First-principles data

Calculations on a thin film exposing the (001) face of InAs (thickness ~14 Å, Bi replacing the outermost As atoms) with PBE yield a work function of 4.42 eV.